half-Heusler RhSbTi, (100) face, a half layer of Rh termination above TiSb by r2SCAN => tensile surface stress τ averaged over in-plane directions 1.6 N/m
Ho2Cu2In [P4/mbm], (110) surface, ending in half a plane of In over Ho by r2SCAN => tensile surface stress τ averaged over in-plane directions 0.7 N/m